First-principles data

We ran HSE12 on Cd₃Mg₂Se₃Te₃Zn (Cm) (remark: doubtful: it includes the strain energy of another functional's geometry) and found that its formation energy referenced to the R3m phases of MgCdSeTe and ZnCdSeTe is -0.039 meV atom⁻¹.